Simulation summary

Q: What does r2SCAN give for Zr4NiGa (#97)?
A: The average volume per atom is 19.3 Å³ per atom.